{"compound": "Sr3BaO4", "space_group": "Pm-3m", "method": "HSE06+BSE", "real part of the complex refractive index at 589 nm with excitonic effects": 2.013}
{"compound": "tetragonal beryllium sulfide (BeS)", "space_group": "No. 136", "system": "ε_biax = +4.5% in the (001) plane", "method": "HSE06+BSE", "real part of the complex refractive index at 589 nm with excitonic effects": 2.396}
{"compound": "magnesium aluminate spinel", "space_group": "No. 227", "system": "ε_[110] = +1%, uniaxial", "measured": "unstrained MgAl2O4 (Fd-3m): refractive index = 1.72 (mean index)", "method": "HSE06+BSE", "real part of the complex refractive index at 589 nm with excitonic effects": 1.778}
{"compound": "monoclinic BaHBrCl", "space_group": "No. 6", "system": "under 1 GPa", "method": "HSE06+BSE", "real part of the complex refractive index at 589 nm with excitonic effects": 1.958}
{"compound": "monoclinic Ga3SiCN3", "space_group": "No. 6", "method": "HSE06+BSE", "real part of the complex refractive index at 589 nm with excitonic effects": 2.509}
{"compound": "tetragonal Mg2SeTe", "space_group": "No. 122", "system": "ε_biax = -1.2% in the (001) plane", "method": "HSE06+BSE", "real part of the complex refractive index at 589 nm with excitonic effects": 2.568}
{"compound": "monoclinic SrGeAs2O8", "space_group": "No. 12", "system": "in the BaGeAs2O8 lattice", "method": "G0W0+BSE", "real part of the complex refractive index at 589 nm with excitonic effects": 1.761}
{"compound": "monoclinic MgBe2SeS2", "space_group": "No. 9", "system": "ε_[001] = +2.4%, uniaxial", "method": "HSE06+BSE", "real part of the complex refractive index at 589 nm with excitonic effects": 2.425}
{"compound": "tetragonal GaAl2BN4", "space_group": "No. 82", "system": "ε_biax = -1% in the (001) plane", "method": "HSE06+BSE", "real part of the complex refractive index at 589 nm with excitonic effects": 2.285}
{"compound": "CdZnSn2O6", "space_group": "R3", "method": "HSE06+BSE", "real part of the complex refractive index at 589 nm with excitonic effects": 2.112}
{"compound": "cubic Sr4Br7Cl", "space_group": "No. 215", "method": "HSE06+BSE", "real part of the complex refractive index at 589 nm with excitonic effects": 1.989}
{"compound": "CaAlAsO", "space_group": "P63mc", "method": "HSE06+BSE", "real part of the complex refractive index at 589 nm with excitonic effects": 2.770}